First-principles data

We ran DFT-HSE06 on tetragonal MoO₂ (remark: doubtful: the cells may differ in a second way, such as a distortion that only some of them made, so their differences needn't come from the stated change) and found that its magnetic moment per atom is 0.67 μB/atom. We ran optB88-vdW on Mo1 Nb2 O6 (P3̄1m) (P-31m order with 33% unlike pairs) and found that its mean density of states in a window of roughly ±0.4 eV centred on E_F is 0.400 states/eV per atom. We ran DFT-PBEsol on Fe4Co3PdB4 (Amm2) (+5.4% shear strain between [100] and [010]) and found that its avg. NN distance r_NN is 2.053 angstrom, its shortest Fe nearest-neighbour distance is 2.061 angstrom and its distance from Fe to its farthest first-shell neighbor is 2.756 angstrom. We ran DFT (LDA) on N5 Sr2 Zr2 (P4/mmm) and found that its elastic constant C33 is 157.1 GPa, its elastic constant C44 is 52.24 GPa, its ν_VRH is 0.365, its aggregate compressional wave velocity V_P is 5.931 km s⁻¹, its v_t (polycrystal) is 2.739 km s⁻¹ and its Debye temperature from elastic constants is 367.0 K. We ran r2SCAN+D3(BJ) on Ga4 S1 Se2 Te1 (P3m1) and found that its calculated bandgap is 0.82 eV. We ran DFT-r2SCAN on Cr1 Mo2 N1 (P6₃/mmc) and found that its mean density of states in a window of roughly ±0.2 eV centred on E_F is 0.592 states/eV per atom, its spin polarization P close to the Fermi level is 50.25 % and its maximum atom-resolved spin moment is 3.105 μ_B. When Sr3MnFeO7 (Cmmm) is calculated with DFT-HSE06, the mean density of states in a window of roughly ±0.4 eV centred on E_F is 0.076 states/eV per atom, the spin polarization P close to the Fermi level is 96.86 % and the maximum atom-resolved spin moment is 3.568 μ_B. When Ni3 P2 (P4̄m2) (on the lattice of Rh3P2) is calculated with vdW-DF-cx, the mean density of states in a window of roughly ±0.2 eV centred on E_F is 0.756 states/eV per atom.